{"formula": "Ca3Ga2P4", "sg": "C2/c", "xc": "r²SCAN+rVV10", "bulk modulus [GPa]": 62}